r2SCAN+rVV10 gives PuY3Rb3S8 (space group R-3m, No. 166) a sulfur 3p occupation number per atom of 4.8 and a barycentre of the filled part of the S 3p band referenced to the valence band edge E_v of -1.74 eV.
r2SCAN predicts that IrNb2B2 (space group Immm, No. 71) has a shortest B–B distance of 1.82 Å, a minimum iridium–boron bond distance d_min of 2.23 Å and a minimum niobium–boron bond distance d_min of 2.45 Å.
HSE06 gives URbSe2 (space group P63/mmc, No. 194) a theoretical energy band gap of 0.75 eV.
r2SCAN shifted to the HSE06 gap gives V4Ga3Cs3O16 (space group P-1, No. 2) a static index of refraction (electronic only) of 1.87, an electronic part of the relative permittivity (ε_el) of 3.50, a RI at 589 nm of 1.91, a birefringence in the long-wavelength limit of 0.077, a birefringence value (Δn) at λ = 589 nm of 0.079 and an Abbe number V_d of 27.